r²SCAN gives ScTaO4 [P21/c] a hole polaron hopping barrier of 0.44 eV.